| compound | symmetry | method | volume [Å³ per atom] |
|---|---|---|---|
| AuGeSb | P3m1 | optB86b-vdW | 22 |